Simulation summary

Cr₃SeI₄Cl₃ (space group P3m1, trigonal) was studied in HSE, where its sizes of the largest moments within atomic spheres (Cr) equals 2.96 μB and its sizes of the largest moments within atomic spheres (Se) equals 0.24 μB. Within HSE, BiMnVO5 (space group P-1) is found to have a sizes of the largest moments within atomic spheres (Mn) of 4.05 μB. lead dioxide (PbO₂) (space group P2₁/m, monoclinic) was studied in HSE, where its sizes of the largest moments within atomic spheres (O) equals 0.60 μB. manganese(III) metaphosphate (MnP₃O₉) (space group P-1, triclinic) was studied in HSE, where its sizes of the largest moments within atomic spheres (Mn) equals 3.30 μB. Na₂PaMoO₆ (sodium protactinium molybdenum oxide) (space group C2/m, monoclinic) was studied in HSE, where its sizes of the largest moments within atomic spheres (Mo) equals 0.50 μB. Sr2RhF8 (space group C2/m) was studied in HSE, where its sizes of the largest moments within atomic spheres (Rh) equals 0.60 μB. Within HSE, LiFeSe₄O₁₀ (space group Pnc2, orthorhombic) is found to have a sizes of the largest moments within atomic spheres (Fe) of 4.08 μB. Within HSE, Mn3OF5 (space group C2/m) is found to have a sizes of the largest moments within atomic spheres (Mn) of 4.26 μB. HoMn2O5 (space group Pbam) was studied in HSE (remark: 4f moments left out), where its sizes of the largest moments within atomic spheres (Mn) equals 3.27 μB. When HoMn2O5 (phase not stated) is measured, the ordered moment is 3.38 μB (for Mn, 1.5 K, Mn3+ site, helical order, neutron diffraction). Ta12O29(PO4) (space group C2) was studied in HSE, where its sizes of the largest moments within atomic spheres (O) equals 0.44 μB. Within HSE, BaYCo4O7 (space group Cc) is found to have a sizes of the largest moments within atomic spheres (Co) of 2.86 μB and a sizes of the largest moments within atomic spheres (O) of 0.22 μB. Experimentally, BaYCo4O7 (orthorhombic Pbn2_1, Pna21) has an ordered moment of 2.19 μB (for Co, 2 K, Co in kagome layers, neutron diffraction). Within HSE, Mn₃TiSb₂(PO₄)₆ (space group P1, triclinic) is found to have a sizes of the largest moments within atomic spheres (Mn) of 4.16 μB.